Computed values

When the etch step (*O)2SiF2 + HF(g) + HF(g) → (*O)SiF3 + *OH + HF(g) (HF breaking the Si-O back bond, with a second HF as the proton's relay; once the site has reacted with 1 HF) on amorphous SiO2 surface bearing 4.1 OH per square nanometre (at a site where one Si atom starts bonded to F at 1.57, F at 1.58, O at 1.59, O at 1.61 Å, 1.45 nm² cell) is calculated with transition-state theory on r2SCAN+rVV10 (remark: this method missed its lab check on barriers; one patch of a glass that a learned potential made; one site of one small amorphous model; the surface is metastable, as it has a lower form), the base-10 logarithm of the forward rate constant in s⁻¹ at 25 °C, with the adsorbed state as the initial state is -7.1, the base-10 logarithm of the forward rate constant in s⁻¹ at 250 °C, with the adsorbed state as the initial state is 0.7 and the base-10 logarithm of the forward rate constant in s⁻¹ at 600 °C, with the adsorbed state as the initial state is 4.8. When the elementary step SiCl2SiCl3* → SiCl3* + SiCl2* on NiSi(111) with mixed Ni/Si termination is calculated with harmonic transition-state theory on rev-vdW-DF2 (remark: this method missed its lab check on barriers; an earlier saddle may be higher), the 200 °C forward rate constant, log10(k/s⁻¹) is 7.8, the 300 °C forward rate constant, log10(k/s⁻¹) is 8.6, the 400 °C forward rate constant, log10(k/s⁻¹) is 9.1 and the log10 of the backward rate constant in site⁻¹ s⁻¹ at 300 °C and unit coverages is 1.5.